| Crystal | Space group | Theory | Result |
|---|---|---|---|
| GdIr₂Ge₂ | P4/nmm, tetragonal | DFT-r2SCAN | largest atomic moment 7.09 μB; magnetisation 0.00 T; size of the spin polarisation at Fermi level 0.0 %; lead of parallel spins over the best other order -5 meV per magnetic atom |
| Gd4CO4 | R-3m | DFT-r2SCAN | largest atomic moment 6.93 μB; magnetisation 0.00 T; lead of parallel spins over the best other order -3 meV per magnetic atom |